Y2Hf2N3 (C2/m), (001) surface, 16.4 Å film by EV93 -> N(E) within ~0.2 eV of EF 0.432 states/eV per atom